Crystal, Space group, System, Theory, Remark, Result, experimental value
HfNi4Si2, P42/mnm, "neutral Hf-on-Ni antisite, 28-atom cell", mBEEF, -, DOS within ~0.4 eV of EF 0.654 states/eV per atom, -
Ag2MgSiSSe3(010), "Cm, No. 8", slab thickness = 8.1 Å, DFT-PBEsol, -, ionization potential 5.76 eV, -
SnHfSi2O8, "Cmmm, No. 65", "neutral antisite hafnium on the tin sublattice (Hf_Sn), 48-atom supercell, elemental reference states", DFT-PBEsol, doubtful, defect formation energy -5.21 eV, -
aluminum selenide (Al2Se3), "P3m1, No. 156", -, r2SCAN+D3(BJ)-ATM, -, computed largest gap near EF 1.821 eV; computed ε(lowest unoccupied) − ε(highest occupied) 1.821 eV, "Al2Se3 (wurtzite, P63mc): band gap = 3.1 eV (298 K)"